Computed values

SnCs4TeS3 (R3m) by DFT (PBEsol) -> alloy formation enthalpy from the P-43m parent compounds Cs4SnS4 and Cs4SnTe4 19.35 meV/atom